crystal, space group, case, theory, avg. NN distance r_NN [angstrom], avg. NN distance at the Sb site (6 neighbors) [angstrom]
PtAuSb₂, P3̄m1, in the unit cell of PtAuBi₂, DFT-r2SCAN, 2.821, 2.958